Calculated properties

1. triclinic Au1 Cu1 Ga1 In1 Se2 Te2 (#1): optB88-vdW enthalpy of mixing ΔH_mix from the I-4 end members AuCuInGaTe4 and AuCuInGaSe4 7.825 meV per atom